Simulation summary

DFT (r2SCAN) gives Ca12InNi6 in #204 an electrons per atom (filled shells, Ni 3d) of 9.1, a band centre from the Fermi level (filled shells, Ni 3d) of -1.50 eV, an electrons per atom (filled shells, In 5s) of 1.7, a band centre from the Fermi level (filled shells, In 5s) of -5.08 eV, an electrons per atom (filled shells, In 5p) of 3.6 and a band centre from the Fermi level (filled shells, In 5p) of -1.09 eV.
DFT (r2SCAN) gives GeO6SnTi in #163 an electrons per atom (filled shells, Ti 3d) of 1.9, a band centre from the valence band top (filled shells, Ti 3d) of -3.19 eV, an electrons per atom (filled shells, Sn 5s) of 0.6, a band centre from the valence band top (filled shells, Sn 5s) of -6.79 eV, an electrons per atom (filled shells, Sn 5p) of 0.9 and a band centre from the valence band top (filled shells, Sn 5p) of -4.25 eV.
r2SCAN+rVV10 gives DySbSc in #129 an electrons per atom (filled shells, Sb 5p) of 3.8 and a band centre from the Fermi level (filled shells, Sb 5p) of -3.25 eV.
r2SCAN+rVV10 gives AcLaS3 in #62 an electrons per atom (filled shells, La 5d) of 1.7, an electrons per atom (filled shells, La 4f) of 0.2, a band centre from the valence band top (filled shells, La 4f) of -1.15 eV, an electrons per atom (filled shells, Ac 6d) of 1.8, an electrons per atom (filled shells, Ac 5f) of 0.5 and a band centre from the valence band top (filled shells, Ac 5f) of -2.86 eV.
DFT (r2SCAN) gives In8RhSc2 in #123 an electrons per atom (filled shells, Sc 3d) of 2.0, a band centre from the Fermi level (filled shells, Sc 3d) of -1.82 eV, an electrons per atom (filled shells, Rh 4d) of 8.5, a band centre from the Fermi level (filled shells, Rh 4d) of -2.64 eV, an electrons per atom (filled shells, In 5s) of 1.1 and a band centre from the Fermi level (filled shells, In 5s) of -5.94 eV.
DFT (r2SCAN) gives Y2Rh4Ge3 in Cmce an electrons per atom (filled shells, Ge 4p) of 2.8 and a band centre from the Fermi level (filled shells, Ge 4p) of -3.94 eV.
DFT (r2SCAN) predicts that CuMg3Y in #65 has an electrons per atom (filled shells, Y 4d) of 2.6, a band centre from the Fermi level (filled shells, Y 4d) of -1.37 eV, an electrons per atom (filled shells, Cu 3d) of 9.8 and a band centre from the Fermi level (filled shells, Cu 3d) of -3.30 eV.
DFT (r2SCAN) gives Al3FeSi2Ti3 in #189 an electrons per atom (filled shells, Ti 3d) of 3.0, a band centre from the Fermi level (filled shells, Ti 3d) of -2.05 eV, an electrons per atom (filled shells, Fe 3d) of 7.1, a band centre from the Fermi level (filled shells, Fe 3d) of -2.03 eV, an electrons per atom (filled shells, Al 3p) of 2.3 and a band centre from the Fermi level (filled shells, Al 3p) of -4.23 eV.
r2SCAN+rVV10 predicts that Cs2Pb2Se6U in #12 has an electrons per atom (filled shells, U 5f) of 2.8, a band centre from the valence band top (filled shells, U 5f) of -0.96 eV, an electrons per atom (filled shells, Se 4p) of 4.5 and a band centre from the valence band top (filled shells, Se 4p) of -1.61 eV.
r2SCAN+U gives K3NpO8P2 in #11 an electrons per atom (filled shells, K 3p) of 6.0, a band centre from the valence band top (filled shells, K 3p) of -13.86 eV, an electrons per atom (filled shells, Np 6d) of 1.1, a band centre from the valence band top (filled shells, Np 6d) of -5.67 eV, an electrons per atom (filled shells, Np 5f) of 4.2 and a band centre from the valence band top (filled shells, Np 5f) of -0.14 eV.
DFT (r2SCAN) gives AmReH9 in P63/mmc an electrons per atom (filled shells, Am 6d) of 1.4, a band centre from the valence band top (filled shells, Am 6d) of -5.81 eV, an electrons per atom (filled shells, Am 5f) of 6.9, a band centre from the valence band top (filled shells, Am 5f) of -0.42 eV, an electrons per atom (filled shells, Re 5d) of 5.9 and a band centre from the valence band top (filled shells, Re 5d) of -5.36 eV.
DFT (r2SCAN) predicts that Ga5InZn in #123 has an electrons per atom (filled shells, Zn 3d) of 9.9, a band centre from the Fermi level (filled shells, Zn 3d) of -7.90 eV, an electrons per atom (filled shells, In 5s) of 1.1, a band centre from the Fermi level (filled shells, In 5s) of -4.88 eV, an electrons per atom (filled shells, In 5p) of 1.7 and a band centre from the Fermi level (filled shells, In 5p) of -4.76 eV.
DFT (r2SCAN) predicts that Co2Ir2TiZn2Zr in #115 has an electrons per atom (filled shells, Ir 5d) of 8.2, a band centre from the Fermi level (filled shells, Ir 5d) of -2.95 eV, an electrons per atom (filled shells, Zn 3d) of 9.9 and a band centre from the Fermi level (filled shells, Zn 3d) of -7.02 eV.
DFT (r2SCAN) predicts that NNi2Ta4 in #227 has an electrons per atom (filled shells, Ta 5d) of 3.9, a band centre from the Fermi level (filled shells, Ta 5d) of -2.59 eV, an electrons per atom (filled shells, Ni 3d) of 8.8, a band centre from the Fermi level (filled shells, Ni 3d) of -2.31 eV, an electrons per atom (filled shells, N 2p) of 4.1 and a band centre from the Fermi level (filled shells, N 2p) of -6.49 eV.
DFT (r2SCAN) gives ScZr2Co2 in P4/mbm an electrons per atom (filled shells, Sc 3d) of 1.8, a band centre from the Fermi level (filled shells, Sc 3d) of -1.53 eV, an electrons per atom (filled shells, Zr 4d) of 3.3, a band centre from the Fermi level (filled shells, Zr 4d) of -1.96 eV, an electrons per atom (filled shells, Co 3d) of 7.8 and a band centre from the Fermi level (filled shells, Co 3d) of -2.04 eV.
DFT (r2SCAN) predicts that Ag4GeO5 in I4 has an electrons per atom (filled shells, Ag 4d) of 9.7, a band centre from the valence band top (filled shells, Ag 4d) of -2.67 eV, an electrons per atom (filled shells, Ge 4s) of 0.6, a band centre from the valence band top (filled shells, Ge 4s) of -7.86 eV, an electrons per atom (filled shells, Ge 4p) of 0.9 and a band centre from the valence band top (filled shells, Ge 4p) of -4.94 eV.
DFT (r2SCAN) gives Al7PtSr2 in #115 an electrons per atom (filled shells, Pt 5d) of 9.1, a band centre from the Fermi level (filled shells, Pt 5d) of -3.46 eV, an electrons per atom (filled shells, Al 3p) of 2.4 and a band centre from the Fermi level (filled shells, Al 3p) of -2.95 eV.
r2SCAN+rVV10 predicts that Cl5CuMgTl2 in #36 has an electrons per atom (filled shells, Tl 6s) of 1.9, a band centre from the valence band top (filled shells, Tl 6s) of -4.74 eV, an electrons per atom (filled shells, Tl 6p) of 0.8, an electrons per atom (filled shells, Cu 3d) of 9.8, a band centre from the valence band top (filled shells, Cu 3d) of -0.83 eV and an electrons per atom (filled shells, Cl 3p) of 5.6.
DFT (r2SCAN) predicts that As2IrLa2O2Rh in #115 has an electrons per atom (filled shells, O 2p) of 4.7 and a band centre from the Fermi level (filled shells, O 2p) of -4.45 eV.
DFT (r2SCAN) gives Ca2Cu2PSb in #187 an electrons per atom (filled shells, Cu 3d) of 9.8, a band centre from the Fermi level (filled shells, Cu 3d) of -3.85 eV, an electrons per atom (filled shells, Sb 5s) of 1.7, a band centre from the Fermi level (filled shells, Sb 5s) of -10.49 eV, an electrons per atom (filled shells, Sb 5p) of 4.7 and a band centre from the Fermi level (filled shells, Sb 5p) of -3.48 eV.
DFT (r2SCAN) predicts that Ag8Au2Ga in #12 has an electrons per atom (filled shells, Ag 4d) of 9.9, a band centre from the Fermi level (filled shells, Ag 4d) of -4.86 eV, an electrons per atom (filled shells, Au 5d) of 9.8, a band centre from the Fermi level (filled shells, Au 5d) of -4.33 eV, an electrons per atom (filled shells, Ga 4s) of 1.5 and a band centre from the Fermi level (filled shells, Ga 4s) of -6.30 eV.
DFT (r2SCAN) gives CoCu3Y4 in #25 an electrons per atom (filled shells, Y 4d) of 2.2, a band centre from the Fermi level (filled shells, Y 4d) of -1.83 eV, an electrons per atom (filled shells, Co 3d) of 7.9, a band centre from the Fermi level (filled shells, Co 3d) of -1.74 eV, an electrons per atom (filled shells, Cu 3d) of 9.7 and a band centre from the Fermi level (filled shells, Cu 3d) of -3.38 eV.
DFT (r2SCAN) predicts that AuIn3K in #107 has an electrons per atom (filled shells, In 5p) of 2.1 and a band centre from the Fermi level (filled shells, In 5p) of -2.75 eV.
DFT (r2SCAN) predicts that As3Sc4 in #220 has an electrons per atom (filled shells, Sc 3d) of 1.9, a band centre from the Fermi level (filled shells, Sc 3d) of -2.46 eV, an electrons per atom (filled shells, As 4s) of 1.6, a band centre from the Fermi level (filled shells, As 4s) of -11.63 eV, an electrons per atom (filled shells, As 4p) of 4.1 and a band centre from the Fermi level (filled shells, As 4p) of -3.63 eV.